{"compound": "Be₃CdS₄", "space_group": "P3m1, No. 156", "method": "PET-OMat-S+D3(BJ) (machine-learned potential)", "formation energy [eV per atom]": -0.92}
{"compound": "PbMgCd₂", "space_group": "P6₃/mmc, No. 194", "method": "DFT-PBEsol", "formation energy [eV per atom]": 0.14}
{"compound": "NbTa₂VO₈", "space_group": "Pmmm, No. 47", "method": "DFT (LDA)", "remark": "doubtful: it includes the strain energy of another functional's geometry", "formation energy [eV per atom]": -2.90}
{"compound": "Ga₃In₂P₂As₃", "space_group": "Cm, No. 8", "method": "PBE+D3(BJ)", "remark": "doubtful: it includes the strain energy of another functional's geometry", "formation energy [eV per atom]": -0.26}
{"compound": "Ta2Mo3CN4", "space_group": "P3m1", "method": "DFT-PBE", "formation energy [eV per atom]": -0.58}
{"compound": "PdNiSi4", "space_group": "R-3m", "method": "DFT-PBE", "formation energy [eV per atom]": -0.22}
{"compound": "Si₃As₄", "space_group": "I4̄3d, No. 220", "method": "PET-OMat-S (machine-learned potential)", "formation energy [eV per atom]": 0.14}
{"compound": "Nb2TiTaO8", "space_group": "Cm", "method": "DFT (LDA)", "remark": "doubtful: it includes the strain energy of another functional's geometry", "formation energy [eV per atom]": -2.98}
{"compound": "In2GaAl3N6", "space_group": "Cm", "method": "PET-OMat-S (machine-learned potential)", "formation energy [eV per atom]": -0.74}
{"compound": "α-ScHO₂", "method": "DFT-PBEsol", "remark": "doubtful: it includes the strain energy of another functional's geometry", "formation energy [eV per atom]": -2.69, "expt.": "ScHO2 (orthorhombic): formation enthalpy -1093.3 kJ/mol (298 K)"}
{"compound": "ZnHgS₂", "space_group": "Cm, No. 8", "method": "DFT-PBEsol", "formation energy [eV per atom]": -0.46}
{"compound": "Zr₂Ba₃Te₇", "space_group": "I4/mmm, No. 139", "method": "r²SCAN+D3(BJ)-ATM", "formation energy [eV per atom]": -1.47}
{"compound": "InGa7S8", "space_group": "P3m1", "method": "PBE+D3(BJ)", "formation energy [eV per atom]": -0.71}
{"compound": "Pb₄S₂TeSe", "space_group": "Pm, No. 6", "method": "r²SCAN+rVV10", "formation energy [eV per atom]": -0.61}
{"compound": "K2ClI", "space_group": "P4/mmm", "method": "MACE-MPA-0 (machine-learned potential)", "formation energy [eV per atom]": -1.79}
{"compound": "PtAgCu2", "space_group": "P2/m", "method": "LAK", "remark": "doubtful: it includes the strain energy of another functional's geometry", "formation energy [eV per atom]": 0.02}
{"compound": "Zr₃SiO₈", "space_group": "R3̄m, No. 166", "method": "SevenNet-0 (machine-learned potential)", "formation energy [eV per atom]": -2.86}
{"compound": "BeTeO₄", "space_group": "I4̄, No. 82", "method": "DFT (LDA)", "formation energy [eV per atom]": -1.65}
{"compound": "In₈AgCuMn₂", "space_group": "P422, No. 89", "method": "PW91", "remark": "doubtful: it includes the strain energy of another functional's geometry", "formation energy [eV per atom]": 0.06}
{"compound": "Cu₂CaGe₂", "space_group": "I4/mmm, No. 139", "method": "DFT-PBEsol", "formation energy [eV per atom]": -0.42}
{"compound": "HfZrTi2Se8", "space_group": "C222", "method": "DFT-PBEsol", "formation energy [eV per atom]": -1.04}
{"compound": "WGeC2", "space_group": "P3m1", "method": "DFT-PBE", "formation energy [eV per atom]": 0.58}
{"compound": "B2 TiPd", "space_group": "Pm-3m", "method": "DFT-r2SCAN", "formation energy [eV per atom]": -0.47}
{"compound": "Ni₅PtFeMn", "space_group": "Imma, No. 74", "method": "DFT-PBE", "remark": "doubtful: it includes the strain energy of another functional's geometry", "formation energy [eV per atom]": -0.17}